RPBE//rev-vdW-DF2 run on elementary step CH2CCHCH* + O* → CHCHCCH* + OH* on Ru(10-15) finished: activation barrier with respect to the separately adsorbed reactants = 1.34 eV
rev-vdW-DF2 run on elementary step CH3C(O)CHC(CH2)O* + O* → CH2C(O)CHC(CH2)O* + OH* on Mo(111) (remark: this method missed its lab check) finished: activation barrier with respect to the separately adsorbed reactants = 0.70 eV